DFT results

compound & space group & case & method & remark & defect formation energy, ΔEf [eV] \\
\hline
cubic copper & Fm-3m & Cu interstitial, near-⟨100⟩ Cu-Cu split interstitial on the Cu site & r²SCAN & not checked against measurements & 3.35 \\